compound & symmetry & system & functional & remark & E$_{form}$ [eV atom⁻¹] \\
\hline
MoAl$_{6}$O$_{12}$ & R$\bar{3}$ & - & r2SCAN+D3(BJ) & - & -2.9 \\
Hf3TiC2Te2 & P-3m1 & - & SCAN+rVV10 & doubtful: it includes the strain energy of another functional's geometry & -0.9 \\
RhV & Pmma & - & AM05 & doubtful: it includes the strain energy of another functional's geometry & -0.3 \\
Pd$_{2}$GeO$_{6}$ & C2/m & - & RPA@r2SCAN & - & -0.8 \\
Ta$_{2}$TiS$_{2}$Se$_{4}$ & P3m1 & - & rev-vdW-DF2 & - & -1.0 \\
Zr$_{2}$TiHfSe$_{2}$Te$_{6}$ & P1 & - & r2SCAN+D3(BJ) & - & -1.1 \\
Ga$_{2}$V & P6$_{2}$22 & - & MACE-MPA-0 (machine-learned potential) & - & -0.1 \\
Ni$_{9}$ScMg$_{2}$ & R$\bar{3}$m & - & DFT (r2SCAN) & - & -0.2 \\
Co2NiSn & P4/mmm & - & DFT (LDA) & - & 0.0 \\
Sn$_{3}$Rh$_{6}$SrAs & P$\bar{6}$m2 & - & r2SCAN-L & doubtful: it includes the strain energy of another functional's geometry & -0.5 \\
AlNiRhMn & Pmmm & - & DFT (LDA) & - & -0.4 \\
Nb2MoPt & P4/mmm & - & DFT (PBEsol) & - & -0.3 \\
Cd2Sn2HgTe5 & P-1 & P-1 order with 44% unlike pairs & hybrid DFT (HSE06) & doubtful: it includes the strain energy of another functional's geometry & -0.3 \\
Al$_{4}$Nb$_{2}$Sc & I4/mmm & - & DFT (PBEsol) & - & -0.4 \\
FeTeSe & P2/m & - & SCAN+rVV10 & - & -0.2 \\
SbGaO$_{2}$S & P4mm & - & DFT (r2SCAN) & - & -1.3 \\
Sn2Cr3S8 & C2/m & - & MACE-MPA-0 (machine-learned potential) & - & -0.5 \\
VRb$_{3}$Te$_{4}$ & I$\bar{4}$3m & - & DFT (PBEsol) & - & -0.7 \\
BiInCuNi$_{3}$ & P3m1 & - & PET-OMat-S (machine-learned potential) & - & 0.1 \\
CoWSb2 & P63/mmc & - & DFT (r2SCAN) & - & 0.3 \\
ZrSnPtSe6 & P3m1 & - & r2SCAN+D3(BJ) & - & -0.8 \\
Mo3NbAl2N2 & P3m1 & - & DFT (PBEsol) & - & -0.4 \\
K$_{2}$RbCs$_{3}$P$_{2}$ & P3m1 & - & hybrid DFT (HSE06) & - & -0.2 \\
Hf$_{2}$Cu$_{4}$Te$_{5}$S & Cm & - & rev-vdW-DF2 & doubtful: it includes the strain energy of another functional's geometry & -0.5 \\